First-principles data

Crystal  Space group  Case  Functional  Result
Fe2TlSe2(100) surface  I4/mmm  7.2 Å film  DFT-r2SCAN  work function 4.16 eV
D022 TiAl3  -  gold incorporated on the aluminum sublattice (AuAl) (site 1 of 2), 1 in 27  DFT-r2SCAN  density of states within about 0.4 eV of the Fermi level 0.491 states/eV per atom